When PdGeS4 [P2/m] (in the unit cell of PdGeSe4) is calculated with r²SCAN+rVV10, the lowest zone-center optical phonon frequency (negative if imaginary) is 119.3 cm⁻¹. We ran GFN1-xTB (tight binding) on InGa5P6 [R3] and found that its lowest zone-center optical phonon frequency (negative if imaginary) is 65.53 cm⁻¹.